TiSTe [C2/m, #12] by HSE (remark: doubtful: it includes the strain energy of another functional's geometry) => E_f -1.14 eV/atom
PbSi7C2Ge6 [Imm2, #44] by r²SCAN => E_f 0.40 eV/atom
AlB5Sb5As [Pm, #6] by PET-OMat-S (machine-learned potential) => E_f 0.31 eV/atom
Hf2TiSe6 [R-3] by HSE06+D3(BJ) => E_f -1.45 eV/atom
CsBrF [I4/mmm, #139] by GGA-PBEsol => E_f -1.92 eV/atom
KLiF2 [R-3m] by r²SCAN => E_f -2.81 eV/atom
TaScN2 [P63/mmc, #194] by HSE => E_f -1.81 eV/atom
TaCs3Te2Po2 [Fmm2, #42] by PET-MAD-S 1.6 (machine-learned potential) => E_f -0.91 eV/atom